Computed values

Formula, System, Functional, Remark, "log10 of the fractional coverage of physisorbed or chemisorbed intact molecules in equilibrium with the gas at 250 °C, not counting reactions"
amorphous SiO2 surface with an OH density of 4.1 nm⁻², "bis(ethylbenzene)molybdenum adsorbed on a full inhibitor layer of acetic acid (bound by AcOH + OH* → C2H3O2* + H2O; 3.4 per nm²), A = 1.45 nm², P = 10 Pa", transition-state theory on rev-vdW-DF2//r²SCAN+rVV10, not checked against measurements; one patch of a glass that a learned potential made; the slab has a lower form; with estimated vibrations, -10.0
clean W(110), "tris(dimethylamino)silane adsorbed, A = 1.13 nm², P = 10 Pa", transition-state theory on rev-vdW-DF2//r²SCAN+rVV10, this method missed its lab check on desorption, -0.2
clean Ru(0001), "H2O adsorbed on a full inhibitor layer of butanal (bound by butanal → C4H7O* + ½ H2; 3.8 per nm²), A = 1.57 nm², P = 10 Pa", transition-state theory on rev-vdW-DF2//r²SCAN+rVV10, r2SCAN+rVV10 missed its lab check on layers' densities and losses; includes a rearrangement of the surface, -9.5
a-Si3N4 with an areal density of 4.3 per nm² for NH2 and 4.3 per nm² for NH, "tetrakis(dimethylamido)hafnium adsorbed on a full inhibitor layer of butyltrihydroxysilane (bound by Si(nBu)(OH)3 + NH2* → SiC4H11O3* + NH3; 3.4 per nm²), A = 1.16 nm², P = 10 Pa", transition-state theory on optB88-vdW//r²SCAN+rVV10, not checked against measurements; one patch of a glass that a learned potential made; the slab has a lower form; with estimated vibrations, -5.7